zirconium palladium antimonide ZrPd2Sb (space group P6_3/mmc, #194), (10-10)-oriented surface, 11.5 Å thick film | BEEF-vdW | E_vac − EF: 4.1 eV
intermetallic FeCo3Ni8 (10-10) (space group P-31m, #162), 11.0 Å thick film | DFT (r2SCAN) | E_vac − EF: 4.4 eV